Calculated properties

r2SCAN predicts that B5P2As2Sb (No. 160) has an electron effective mass m* of 0.30 m₀.
PET-OMAD-S (machine-learned potential) predicts that Ir2SbAsSe2 (No. 4) (uniaxially strained by -0.75% along [001]) has an elastic strain energy of 0.854 meV per atom and a uniaxial stress (tension positive) of -1.952 GPa.
SevenNet-l3i5 (machine-learned potential) predicts that LaAuSeTe (No. 166) has a C44 of 6.57 GPa, a Poisson's ratio (Voigt–Reuss–Hill average) of 0.362, a polycrystalline longitudinal sound velocity of 2.602 km/s, an isotropic aggregate VS of 1.209 km/s and a Debye temperature (elastic) of 127.3 K.
HSE06 gives Al2Se2Te (No. 109) (-4.5% uniaxial deformation along [100], cell otherwise fixed) a computed minimum direct band gap of 3.163 eV.
PBEsol gives RhPt2Pd (No. 123) (remark: without LO-TO splitting) an ω_max(Γ) of 221 cm⁻¹.
r2SCAN+rVV10 gives WPtS3Se (No. 156) a lowest q = 0 optical phonon frequency ν_opt (minus sign if imaginary) of 27.30 cm⁻¹.
HSE12 gives BaSrInGaAl2 (Imm2) a computed band gap of 0.00 eV.
PET-OMat-S (machine-learned potential) gives MgHgS2 (P-4m2) a C44 of 25.72 GPa, a Poisson's ratio (Voigt–Reuss–Hill average) of 0.349, a polycrystalline longitudinal sound velocity of 3.963 km/s, an isotropic aggregate VS of 1.908 km/s and a Debye temperature (elastic) of 218.7 K.
PBEsol gives Ga4BAs5 (No. 160) a bulk modulus B0 of 77 GPa.
SG4 gives BaSi2 (P4332) (+1% biaxial strain in the (111) plane) a lowest q = 0 optical phonon frequency ν_opt (minus sign if imaginary) of 54.54 cm⁻¹.
r2SCAN+D3(BJ) gives Ag5Pd (No. 155) a V/N of 16.4 Å3/atom.
PBEsol gives AgAl3As2Se2 (P-4m2) a Debye temperature (elastic) of 282.4 K.
HSE06 predicts that ordered PbHf0.5Zr0.5O3 (No. 1) (pressure: 1.5 GPa) has a V/N of 14.4 Å3/atom.
Stillinger-Weber (force field) gives ordered Cd0.25Hg0.5Zn0.25Te (No. 115) ((110) in-plane biaxial strain of +2%) a lowest q = 0 optical phonon frequency ν_opt (minus sign if imaginary) of 35.90 cm⁻¹.
GW (G₀W₀@r2SCAN) predicts that Mg3SSe2 (No. 71) has a computed band gap of 3.46 eV.
PBEsol predicts that LiCd2InSe2S2 (Fmm2) has an electron effective mass m* of 0.16 m₀.